Computed values

PdLi₂Sb (F4̄3m), neutral vacant Li site (next to 4 Li and 4 Pd), 32-atom cell by WC => D(E) averaged from about 0.4 eV below to about 0.4 eV above EF 0.344 states/eV per atom
Ga₂Au₃Pd₃ (P6̄2m), Zn-on-Pd substitution, 1 in 9 by DFT-PBEsol => D(E) averaged from about 0.4 eV below to about 0.4 eV above EF 0.375 states/eV per atom
AlZr₃N (Cmcm), W-on-Zr substitution (15-fold site), 1 in 18 by hybrid DFT (HSE06) => D(E) averaged from about 0.4 eV below to about 0.4 eV above EF 0.375 states/eV per atom
VMoTa₃Se₁₀ (R3m), neutral Mo-on-Se antisite (site 9 of 10), 45-atom cell by r²SCAN+rVV10 => D(E) averaged from about 0.4 eV below to about 0.4 eV above EF 0.331 states/eV per atom, maximum spin magnetic moment on a single atom 1.205 μ_B
Sc4GeAsTe2 (P2/m) by hybrid DFT (HSE06) => D(E) averaged from about 0.4 eV below to about 0.4 eV above EF 0.278 states/eV per atom
Al₄IrCaSi₂ (P4/mmm), In-on-Si substitution, 1 in 8 by SG4 => D(E) averaged from about 0.4 eV below to about 0.4 eV above EF 0.237 states/eV per atom
Y4BSe2S (Cmmm) by HSEsol => D(E) averaged from about 0.4 eV below to about 0.4 eV above EF 0.221 states/eV per atom, GH 59.64 GPa, Young's modulus (Voigt–Reuss–Hill average) 145.8 GPa, ΔH_mix relative to Y₄BSe₃ (Cmmm) and Y₄BS₃ (Cmmm) 46.35 meV atom⁻¹, Poisson's ratio from the Hill-averaged bulk and shear moduli 0.223, longitudinal wave speed cL in a polycrystal 5.605 km/s
A15 IrNb₃, Lu-on-Ir substitution, 25% Lu by MS0 => D(E) averaged from about 0.4 eV below to about 0.4 eV above EF 0.836 states/eV per atom